Computed values

At the B2GP-PLYP-D3(BJ)//ωB97X-D3(BJ) level, the gas-phase dissociative electron attachment e⁻ + TiCl(OMe)2 → Ti(OMe)2 + Cl⁻ (remark: not checked against measurements) shows a thermochemical threshold energy at 0 K of 1.39 eV. At the r2SCAN+rVV10 on rescaled rev-vdW-DF2 geometries level, the Si-terminated IrSi(011) slab with one In atom substituted for Si in its uppermost atomic plane (axis convention b < a < c) (remark: the same calculation in rev-vdW-DF2 missed its lab check on pure metals; reference state: a whole plane shifted sideways, so it may depend on the slab's size) shows a segregation energy (from the like site 4.5 Å deep, negative if this site is favored) of -1.49 eV. At the LAK on r2SCAN geometries level, an O atom (neighbours Ga at 1.83 Å (which has 4 O), Zn at 2.05 Å (5 O), Zn at 2.20 Å (5 O), In at 2.27 Å (6 O); 3.55 Å from the defect) at an O vacancy (charge +2; the missing O was bonded to 1 In, 2 Ga and 1 Zn; nearest metals In at 2.4 Å, Ga at 2.5 Å, Zn at 2.5 Å, Ga at 2.7 Å and Ga at 3.3 Å) in amorphous InGaZnO4 with a low mass density of 5.53 g cm⁻³ (remark: such values missed their lab check; a learned potential made the glass) shows a quadrupole coupling C_Q of ¹⁷O of -3.54 MHz and a field-gradient asymmetry η of 0.35. According to r2SCAN+rVV10, Cr(CO)6 adsorbate on a clean CoSi2(111) substrate ending in a Si/Co/Si trilayer (molecular adsorbate, areal density 0.91 nm⁻²) (remark: not checked against measurements) has an adsorption energy (negative if bound) of -0.39 eV.